First-principles data

Formula	Symmetry	System	Theory	Remark	Result
Cd2HgTe3	Pmn21	(100) surface, 4.6 Å film	DFT-HSE06	-	electron affinity 3.28 eV
rhombohedral CsAcS$_2$(11$\bar{2}$0)	R$\bar{3}$m	8.9 Å film	DFT-PBEsol	-	ionization energy 4.11 eV
monoclinic Ba$_2$SiSe$_4$	P2$_1$/m	-	DD-RSH-CAM	-	calculated widest gap near the Fermi level 3.863 eV; calculated gap between filled and empty levels 3.863 eV
Rh2ZnSn4	R-3m	(10-11) surface, 7.4 Å film	DFT-r2SCAN	-	density of states within about 0.2 eV of the Fermi level 0.487 states/eV per atom
orthorhombic Ta$_4$Ga$_2$C(100)	Pbam	10.8 Å film	DFT-PBEsol	-	calculated band gap 0.00 eV
orthorhombic Nb$_2$AlCo$_5$	C222	-	DFT-r2SCAN	-	volume 12.7 Å³/atom
orthorhombic Si$_2$CGe(110)	Fmm2	6.5 Å film	DFT-PBEsol	-	electron affinity 4.64 eV
cubic Ra$_2$SrPtO$_6$(110)	Fm$\bar{3}$m	12.1 Å film	mBEEF	doubtful: it includes the strain energy of another functional's geometry	surface energy 0.89 J/m2